TiTe (titanium telluride) (space group I4_1md), neutral vacant Ti site, supercell of 36 atoms, under tellurium-rich conditions / r²SCAN / formation energy -0.21 eV
Ti-Sn compound Ti3Sn (space group Pm-3n), neutral vacant Ti site, supercell of 32 atoms, under tin-rich conditions / GGA-PBEsol / formation energy 1.31 eV
ZrTaSeTe3 (space group P3m1), neutral vacant Te site (site 1 of 3), 24-atom cell, chemical potentials of the pure elements / r2SCAN+rVV10 / formation energy 1.79 eV
La3Ga3Ge (lanthanum gallium germanide) (space group Imm2), neutral vacant Ga site (next to 2 Ga), 35-atom cell, chemical potentials of the pure elements / PET-OMAD-S (machine-learned potential) / formation energy 1.47 eV
Pt2NiZn (space group P4/mmm), neutral H interstitial, 32-atom cell, from the pure elements / GGA-PBEsol (remark: doubtful: the cells may be in different spin or electronic states, so their differences needn't come from the stated change) / formation energy 0.25 eV
Zr-Ag-In compound Zr2AgIn (space group I4/mmm), neutral vacant In site, 32-atom cell, chemical potentials of the pure elements / HSE (remark: doubtful: it includes the strain energy of another functional's geometry) / formation energy 3.03 eV
In4Ga4As3Sb5 (space group P1), neutral Sb antisite on the Ga site (site 4 of 4), 32-atom cell, chemical potentials of the pure elements / MACE-MPA-0 (machine-learned potential) / formation energy 1.09 eV
Ca-Au-Cu compound CaAu10Cu2 (space group P-1), neutral Cu antisite on the Au site (10-fold site), 26-atom cell, chemical potentials of the pure elements / r²SCAN / formation energy -0.16 eV
Ta-Mo compound TaMo7 (space group P4/mmm), neutral Mo antisite on the Ta site, supercell of 32 atoms, under tantalum-rich conditions / GGA-PBEsol / formation energy 0.61 eV
spinel HgIn2S4, neutral vacant S site, 28-atom cell, chemical potentials of the pure elements / PET-OMAD-S (machine-learned potential) / formation energy 1.61 eV
In3AlN2As2 (space group Pm), neutral As antisite on the Al site (4-fold site), 32-atom cell, chemical potentials of the pure elements / r2SCAN+SOC (remark: doubtful: it includes the strain energy of another functional's geometry) / formation energy 2.44 eV
Ti-Mo-Mn compound TiMo2Mn (space group F-43m), neutral Ti antisite on the Mn site, 32-atom cell, chemical potentials of the pure elements / r²SCAN / formation energy -0.29 eV
Ca2RhPd3Ge4 (calcium rhodium palladium germanide) (space group P-4m2), neutral vacant Rh site, 40-atom cell, chemical potentials of the pure elements / PET-MAD-S 1.6 (machine-learned potential) / formation energy 1.76 eV
BaAu2O2 (barium gold oxide) (space group I4_1/amd), neutral vacant Ba site, 30-atom cell, chemical potentials of the pure elements / DFT-LDA (remark: doubtful: it includes the strain energy of another functional's geometry) / formation energy 6.93 eV
Mg-Pt-Al compound Mg3Pt3Al2 (space group P6_3/mcm), neutral native Pt interstitial, 32-atom cell, chemical potentials of the pure elements / HSE (remark: doubtful: it includes the strain energy of another functional's geometry) / formation energy -0.16 eV
Sr-Hf-Cu-Al compound SrHfCu4Al2 (space group P-6m2), neutral native Sr interstitial, 32-atom cell, chemical potentials of the pure elements / GGA-PBEsol / formation energy 2.06 eV
Ag-Zn-Al compound Ag3ZnAl6 (space group P-3m1), neutral Al antisite on the Ag site (site 2 of 2), 40-atom cell, chemical potentials of the pure elements / r²SCAN / formation energy 0.49 eV
In6NP5 (space group Pmm2), neutral N interstitial, 24-atom cell, from the pure elements / r²SCAN / formation energy 1.80 eV
Mg-Pd-Ag compound Mg4PdAg2 (space group R-3m), neutral vacant Mg site (7-fold site), 28-atom cell, chemical potentials of the pure elements / MACE-MPA-0 (machine-learned potential) / formation energy 1.55 eV
CaRhCoP2 (space group I-4m2), neutral Rh-on-Co antisite, 25-atom cell, from the pure elements / r²SCAN / formation energy -0.69 eV
Cd3Zn2S5 (cadmium zinc sulfide) (space group Imm2), neutral vacant Cd site (site 1 of 2), 30-atom cell, chemical potentials of the pure elements / r²SCAN / formation energy 4.45 eV
SnSi6 (space group C2/m), neutral Si vacancy (site 2 of 6), 42-atom cell, Si-rich / SCAN+rVV10 (remark: doubtful: it includes the strain energy of another functional's geometry) / formation energy 3.83 eV
Na4NiTeO6 (space group P-1), neutral vacant O site (site 3 of 6), 48-atom cell, chemical potentials of the pure elements / GGA-PBEsol / formation energy 3.08 eV
Y-Al compound Y3Al2 (space group P4/mbm), neutral vacant Y site (6-fold site), supercell of 30 atoms, under yttrium-rich conditions / HSE (remark: doubtful: it includes the strain energy of another functional's geometry) / formation energy 3.46 eV
Hf2TiSe2Te4, neutral vacant Te site (next to 1 Hf and 2 Ti) in a sheet, 27-atom cell, chemical potentials of the pure elements / r²SCAN / formation energy 1.98 eV
Hf4TiS10 (hafnium titanium sulfide) (space group P-3m1), neutral vacant S site (site 3 of 5), 45-atom cell, chemical potentials of the pure elements / r2SCAN+D3(BJ)+SOC (remark: doubtful: it includes the strain energy of another functional's geometry) / formation energy 4.53 eV
Li-Ta-Co-Al compound LiTaCoAl (space group F-43m), neutral Li antisite on the Ta site, 32-atom cell, chemical potentials of the pure elements / r2SCAN+rVV10 / formation energy 2.11 eV
Zr6FeSi2 (space group P31m), neutral Si vacancy, 27-atom cell, from the pure elements / r²SCAN / formation energy 3.57 eV
Sr4SbBr5 (space group C2/m), neutral vacant Br site (site 3 of 3), 30-atom cell, chemical potentials of the pure elements / r²SCAN / formation energy 4.43 eV
Nb-W-Mo compound NbW6Mo (space group P4/mmm), neutral vacant Mo site, 32-atom cell, chemical potentials of the pure elements / PET-OMat-S (machine-learned potential) / formation energy 3.71 eV
MgIrZn2O6 (magnesium iridium zinc oxide) (space group R3), neutral H at an interstitial site, 40-atom cell, chemical potentials of the pure elements / GGA-PBEsol / formation energy -1.23 eV
Nb2MoSe6 (niobium molybdenum selenide) (space group P-1), neutral native Nb interstitial, 36-atom cell, chemical potentials of the pure elements / PET-OMat-S (machine-learned potential) (remark: doubtful: it includes the strain energy of another functional's geometry) / formation energy 0.60 eV